Simulation summary

Y2MgPd9 (P4/mmm) | r2SCAN | Y 4d orbital occupancy per atom 2.0 | E_F-referenced center of mass of the occupied Y 4d partial DOS -2.77 eV | Pd 4d orbital occupancy per atom 9.4 | E_F-referenced center of mass of the occupied Pd 4d partial DOS -2.52 eV
V13Al3 (Amm2) | r2SCAN | V 3d orbital occupancy per atom 4.0 | E_F-referenced center of mass of the occupied V 3d partial DOS -1.56 eV | Al 3p orbital occupancy per atom 2.6 | E_F-referenced center of mass of the occupied Al 3p partial DOS -3.04 eV
Fe5Sb(PO4)6 (P1) | r²SCAN+U | P 3p orbital occupancy per atom 1.0 | phosphorus 3p band centre (filled states only, valence band top at zero) -6.41 eV | O 2p orbital occupancy per atom 5.1 | oxygen 2p band centre (filled states only, valence band top at zero) -4.23 eV
ZrMoP (Pnma) | r2SCAN | Zr 4d orbital occupancy per atom 3.2 | E_F-referenced center of mass of the occupied Zr 4d partial DOS -2.90 eV | Mo 4d orbital occupancy per atom 5.4 | E_F-referenced center of mass of the occupied Mo 4d partial DOS -2.99 eV | P 3p orbital occupancy per atom 3.6 | E_F-referenced center of mass of the occupied P 3p partial DOS -5.07 eV